Calculated properties

ωB97X-D3(BJ) gives the gas-phase reaction Al(CH3CH(CH3)O)(CH3)2 + HOSiH2OSiH2OH → Al(OSiH2OSiH2OH)(CH3)2 + CH3CH(CH3)OH (second reactant: a molecular model of a pair of neighbouring silanols; surface modeled: silica) a H-O Mayer bond order (longer reacting bond in the second reactant) of 0.93.
ωB97X-D3(BJ) gives the gas-phase reaction HfCp2Cl2 + HOSiH2OSiH2OH → Hf(OSiH2OSiH2OH)CpCl2 + CpH (second reactant: a molecular model of a pair of neighbouring silanols; surface modeled: silica) a H-O Mayer bond order (longer reacting bond in the second reactant) of 0.93.
ωB97X-D3(BJ) predicts that the gas-phase reaction Al(CH3)3 + HOSiH2OSiH2OH → Al(OSiH2OSiH2OH)(CH3)2 + CH4 (second reactant: a molecular model of a pair of neighbouring silanols; surface modeled: silica) has a H-O Mayer bond order (longer reacting bond in the second reactant) of 0.93.
ωB97X-D3(BJ) predicts that the gas-phase reaction Hf(N(CH3)2)3Cp + HOSiH2OSiH2OH → Hf(OSiH2OSiH2OH)(N(CH3)2)3 + CpH (second reactant: a molecular model of a pair of neighbouring silanols; surface modeled: silica) has a H-O Mayer bond order (longer reacting bond in the second reactant) of 0.93.
ωB97X-D3(BJ) gives the gas-phase reaction Si(CH3)3(N(CH3)2) + HOSiH2OSiH2OH → Si(CH3)3(OSiH2OSiH2OH) + HN(CH3)2 (second reactant: a molecular model of a pair of neighbouring silanols; surface modeled: silica) a H-O Mayer bond order (longer reacting bond in the second reactant) of 0.93.